Simulation summary

According to DFT (r2SCAN), S at the coincidence boundary between Cu (111) and W (110) (A = 1.11 nm² per solute, coincidence lattice of 10:8 surface meshes, azimuthal rotation 5.3°, W strained by -0.3% and -2.3%) (remark: this method missed its lab check; an idealized interface, with no sites tried inside the W; the conductor would break within itself first) has a change in Griffith work of interfacial separation per solute atom (Rice-Wang, negative if embrittling), solute on the copper fracture surface of -1.66 eV and a solute-induced change in work of separation, with the solute on the Cu side after fracture of -0.24 J m⁻².

According to DD-RSH-CAM, interstitial Ta in monoclinic As2Se3 (space group P21/c) (remark: a lower state may be missing; spin-orbit coupling matters here, and is left out; less sure for a partly filled d or f shell; a charge may not be stable; this method missed its lab check) has a (1-/2-) defect level below the bottom of the conduction band of 0.02 eV.

According to DFT (r2SCAN), near-interface Zn_Al in an a-Al2O3/a-InGa3Zn2O8 stack (2.0 Å into the amorphous Al2O3 from interface 2, at a site bonded to 4 O, Fermi level at the VBM of amorphous InGa3Zn2O8, against hcp Zn and fcc Al) (remark: one site in one model; not converged with the cell's size; not checked against measurements) has a defect formation energy in charge state +1 of 5.01 eV.

According to r²SCAN+rVV10, one adsorbed Bi atom on the bare (110) surface of GaAs has an adatom–Ga bond length (shortest) at the lowest-barrier diffusion transition state of 2.81 Å, a h_TS of the easiest hop (zero at the clean surface's outermost atom) of 1.37 Å, a QTAIM (Bader) charge at the saddle point of the lowest-barrier hop of 0.24 e and an unsigned Hirshfeld spin moment of the adatom in the transition state for the easiest hop of 0.48 Bohr magnetons.